[DFT (PBEsol)] Ba4CP (P2/m): volume per atom = 42.5 Å3/atom
[DFT (r2SCAN)] MgLa2Y (P4mm): volume per atom = 32.8 Å3/atom
[DFT (r2SCAN)] AsAu2Ba2P (Amm2): volume per atom = 26.7 Å3/atom
[DFT (PBEsol)] Mo5W3 (P4/mmm): volume per atom = 15.5 Å3/atom